With r²SCAN + spin-orbit coupling, we obtain for holes in Ag3SbSe2S2 (C2) (remark: The undoped crystal's own electrons and holes change the coefficient by 10 μV/K or more up to 10¹⁸ per cm³ at 600 K and up to 10¹⁹ at 900 K, and the second set's often at heavier doping and lower temperature too. Those values, of which some even have their sign reversed, hang on the gap, and on giving electrons and holes the same relaxation time. r2SCAN usually makes a gap too narrow. HSE06 gives these bands a gap of 1.07 eV) a thermoelectric power (TEP) at 600 K with doping of 1e+18 per cubic centimetre of 562 uV/K, a thermoelectric power (TEP) at 600 K with doping of 1e+19 per cubic centimetre of 416 uV/K, a thermoelectric power (TEP) at 600 K with doping of 1e+20 per cubic centimetre of 243 uV/K and a thermoelectric power (TEP) at 600 K with doping of 1e+21 per cubic centimetre of 127 uV/K.
Calculations on conduction electrons in LiTlHPO3 (#5) with r²SCAN + spin-orbit coupling yield a thermoelectric power (TEP) at 600 K with doping of 1e+18 per cubic centimetre of -753 uV/K, a thermoelectric power (TEP) at 600 K with doping of 1e+19 per cubic centimetre of -555 uV/K, a thermoelectric power (TEP) at 600 K with doping of 1e+20 per cubic centimetre of -357 uV/K and a thermoelectric power (TEP) at 600 K with doping of 1e+21 per cubic centimetre of -164 uV/K.
With r²SCAN + spin-orbit coupling, we obtain for electrons in SbSBr (Pnma) a thermoelectric power (TEP) at 600 K with doping of 1e+18 per cubic centimetre of -631 uV/K, a thermoelectric power (TEP) at 600 K with doping of 1e+19 per cubic centimetre of -433 uV/K, a thermoelectric power (TEP) at 600 K with doping of 1e+20 per cubic centimetre of -236 uV/K and a thermoelectric power (TEP) at 600 K with doping of 1e+21 per cubic centimetre of -56 uV/K.
With HSE06 + spin-orbit coupling, we obtain for conduction electrons in calcium ferrite-type CaAl2O4 a thermoelectric power (TEP) at 600 K with doping of 1e+18 per cubic centimetre of -584 uV/K, a thermoelectric power (TEP) at 600 K with doping of 1e+19 per cubic centimetre of -387 uV/K, a thermoelectric power (TEP) at 600 K with doping of 1e+20 per cubic centimetre of -198 uV/K and a thermoelectric power (TEP) at 600 K with doping of 1e+21 per cubic centimetre of -64 uV/K.